Simulation summary

Zn2SiO4 in I-42m, No. 121 by PBEsol => harmonic mean of the directional hole effective masses 1.760 m_0, G_Hill 35.53 GPa, Young's modulus (Voigt–Reuss–Hill average) 96.09 GPa, elastic modulus C11 138.8 GPa, elastic modulus C12 87.82 GPa
Cd4S2SeTe in I-4, No. 82 by optB88-vdW => harmonic mean of the directional hole effective masses 0.187 m_0
Na2TeF6 in P-31m by TASK (remark: doubtful) => harmonic mean of the directional hole effective masses 3.378 m_0
RbAgCl2 in P4/nmm, No. 129 by PBEsol (remark: doubtful) => harmonic mean of the directional hole effective masses 1.551 m_0
CsNa2LaI6 in R3, No. 146 by AM05 (remark: doubtful) => harmonic mean of the directional hole effective masses 1.836 m_0
Cd3MnSe4 in R3m, No. 160 by r2SCAN (remark: not the ground state) => harmonic mean of the directional hole effective masses 0.303 m_0, maximum local spin moment 4.507 Bohr magnetons
Ca2MgO3 in P-3m1 by LDA => harmonic mean of the directional hole effective masses 0.870 m_0, G_Hill 89.74 GPa, Young's modulus (Voigt–Reuss–Hill average) 221.9 GPa, elastic modulus C11 249.2 GPa, elastic modulus C12 87.60 GPa
InCdBiBr5Cl in P1 by r2SCAN => harmonic mean of the directional hole effective masses 0.727 m_0, maximum zone-centre vibrational frequency of the computational cell 192.9 cm⁻¹, E_mix (ref. InCdBiCl6 and InCdBiBr6, both P312) 0.153 meV per atom